Simulation summary

H trapped at a vacancy of C in NbC [Fm-3m] (H next to 6 Nb) was studied in r²SCAN, where its shortest H-Nb interatomic distance equals 2.36 Å and its H–vacancy distance (vacancy on the nearest ideal C site) equals 0.00 Å.